ScB2N3 [Cmc21], fixed AlB2N3 cell by GGA-PBE => computed smallest direct gap 1.063 eV